C2H8CdCl3N (No. 14)
functional: r²SCAN+rVV10
formation energy: -0.60 eV/atom

manganese(II) metasilicate (MnSiO3) (No. 15)
functional: r²SCAN+U
elastic constant (C11): 140 GPa
elastic constant (C12): 70.5 GPa
elastic constant (C13): 58.7 GPa
elastic constant (C22): 117 GPa
elastic constant (C23): 79.4 GPa
elastic constant (C33): 274 GPa

NpK2F6 (No. 71)
functional: r²SCAN+U
theoretical least direct gap: 2.44 eV
theoretical band gap with spin-orbit coupling: 2.38 eV

Al4InSb5 (No. 44)
functional: GW (G₀W₀@r²SCAN)
theoretical least direct gap: 1.88 eV
quasiparticle weight at valence top: 0.78
quasiparticle weight at conduction bottom: 0.79
theoretical band gap with spin-orbit coupling: 1.65 eV
theoretical least direct gap with spin-orbit coupling: 1.79 eV

Au8Ag2Rh (No. 12)
functional: DFT-r2SCAN
absorption of a small sphere in water (400 to 700 nm): 22 μm²/μm³
absorption of a small sphere in water (700 to 1350 nm): 3.5 μm²/μm³

C7H8S3 (No. 19)
functional: r²SCAN+rVV10
electron mass (along b): 6.2 m_e
electron mass (along a): 6.3 m_e
electron mass (along c): 19 m_e

BiSnIn4 (No. 51)
functional: DFT-r2SCAN
theoretical band gap with spin-orbit coupling: 0.00 eV

Sn2Ga2Sr (No. 139)
functional: DFT-r2SCAN
mean Bader basin volume (Sr): 21.3 Å³
mean Bader basin volume (Ga): 22.9 Å³
mean Bader basin volume (Sn): 31.3 Å³

YLa2P3 (No. 164)
functional: r²SCAN+rVV10
permittivity at 633 nm (ε1): 8.3
permittivity at 633 nm (ε2): 9.2

Al2FeNb (No. 123)
functional: DFT-r2SCAN
net magnetic moment: 0.00 μB/atom

C14H10BrF3O4 (P-1)
functional: r²SCAN+rVV10
theoretical least direct gap: 2.84 eV

InY3Li4S8 (No. 166)
functional: r²SCAN shifted to the HSE06 gap
refractive index at long wavelengths: 2.37
electronic permittivity: 5.64
refractive index at 589 nm: 2.54
birefringence at long wavelengths: 0.088
birefringence at 589 nm: 0.109
onset of direct absorption at 1 per μm: 2.28 eV

Au9Ag2Cu (No. 123)
functional: DFT-r2SCAN
electrons per atom (filled shells, Cu 3d): 9.8
band centre from the Fermi level (filled shells, Cu 3d): -2.27 eV
electrons per atom (filled shells, Ag 4d): 9.9
band centre from the Fermi level (filled shells, Ag 4d): -4.57 eV
electrons per atom (filled shells, Au 5d): 9.8
band centre from the Fermi level (filled shells, Au 5d): -4.43 eV

MnNiSbO6 (No. 163)
functional: r²SCAN+U
remark: metallic, and in good metals electrons carry most of the heat
bulk over shear modulus: 2.32
longitudinal sound speed: 6.55 km/s
transverse sound speed: 3.42 km/s
mean sound speed: 3.83 km/s
Debye temperature: 522 K
minimum lattice thermal conductivity: 1.6 W/(m K)

Ni4Nb9Ge (No. 140)
functional: DFT-r2SCAN
interband ε2 (0.5 eV): 122
interband ε2 (0.75 eV): 98
interband ε2 (1 eV): 68
interband ε2 (1.25 eV): 54
interband ε2 (1.5 eV): 40
interband ε2 (2 eV): 30

ZnMn3P4O14 (No. 14)
functional: r²SCAN+U
formation energy: -2.35 eV/atom

IrPt2Zn6 (C2/m)
functional: DFT-r2SCAN
states at the Fermi level per eV per atom of its element (Ir 5d): 0.40
states at the Fermi level per eV per atom of its element (Pt 5d): 0.16
states at the Fermi level per eV per atom of its element (Zn 3d): 0.008

Ga2In3 (No. 15)
functional: DFT-r2SCAN
unscreened plasma energy of free electrons: 6.56 eV
least unscreened plasma energy over polarisations: 5.77 eV
lowest plasmon: 11.93 eV
plasmonic quality −ε1/ε2 at 633 nm: 1.3
sunlight absorbed by an opaque piece: 17 %
daylight through a 10 nm film: 12 %

CrCsP2TeS6 (No. 5)
functional: r²SCAN+rVV10
volume: 27.6 Å³/atom

ZrPbO4 (No. 109)
functional: DFT-r2SCAN
bulk modulus: 178 GPa

ScCrBr6 (P-31c)
functional: r²SCAN+U+rVV10
hole mass (in the ab plane): 7.4 m_e
hole mass (along c): 6.8 m_e

Pt8Ga2Si (C2/m)
functional: DFT-r2SCAN
permittivity at 633 nm (ε1): -2.5
permittivity at 633 nm (ε2): 23

Rh9CrV2 (No. 123)
functional: DFT-r2SCAN
resistivity times mean free path along worst axis: 11.0 ×10⁻¹⁶ Ω m²
spin polarisation of current: -12 %

Np3PtRb2O12 (No. 166)
functional: DFT-r2SCAN
electron mass (in the ab plane): 3.1 m_e
electron mass (along c): 1.3 m_e